First-principles data

* Al2AsSb (P3m1), (11-20) surface, 4.2 Å film: HSE06 calculated Eg (direct) 2.474 eV
* SrPdSb (P-6m2), (11-20) surface plane, 6.8 Å thick layer: HSE06 (remark: doubtful: it includes the strain energy of another functional's geometry) specific surface energy 0.92 J/m²
* Au2Ag (Pnma), neutral Au antisite on the Ag site (Au_Ag), 24-atom host supercell: r2SCAN+SOC mean density of states in a window of roughly ±0.4 eV centred on EF 0.261 states/eV per atom
* MgY2SiO6 (R-3): TASK calculated largest eigenvalue gap in the neighborhood of the Fermi level 6.700 eV, calculated energy gap between occupied and unoccupied states 6.700 eV
* TiVRhGa (F-43m), (110) surface plane, 6.5 Å thick layer: r²SCAN vacuum work function 4.43 eV
* Co4NiAg3 (Cmmm): N12 V/N 13.0 Å³ per atom
* Pb3SSe2 (C2/c), (010) surface plane, 19.2 Å thick layer: HSE06 (remark: doubtful: it includes the strain energy of another functional's geometry) specific surface energy 0.37 J/m²
* InGa3P3Sb (P3m1), (11-20) surface, 4.0 Å film: mBEEF (remark: doubtful: it includes the strain energy of another functional's geometry) specific surface energy 0.42 J/m²
* VMn3Te8 (R-3m), sheet, 1L nanosheet: PBEsol+DMFT calculated E_gap 0.00 eV
* Pt11Al5 (P2/m), Zn substituting for Pt (Zn_Pt) (site 1 of 7), on 1 of 22 sublattice sites: PBEsol mean density of states in a window of roughly ±0.4 eV centred on EF 0.251 states/eV per atom
* BaCa2Mg2Sn2 (R-3m), Ag substituting for Mg (Ag_Mg), on 1 of 8 sublattice sites: mTASK mean density of states in a window of roughly ±0.4 eV centred on EF 0.104 states/eV per atom
* half-Heusler ZrNiBi, (110) surface plane, 4.4 Å thick layer: HSE06 vacuum work function 4.04 eV
* AgAlTe2 (I-42d), Ir substituting for Ag, 1 in 10: PBEsol substitutional energy 2.43 eV
* LiSr4B3N6 (Im-3m): r²SCAN harmonic average of the effective mass of holes over crystal directions 0.772 m0
* L12 TiPd3, Ga substituting for Ti (Ga_Ti), on 1 of 8 sublattice sites: OFR2 (remark: doubtful: it includes the strain energy of another functional's geometry) substitutional energy 0.26 eV
* 4H-SiC (P63mc), Au substituting for Si (site 2 of 2), 1 in 16: LDA (remark: doubtful: it includes the strain energy of another functional's geometry) substitutional energy 6.01 eV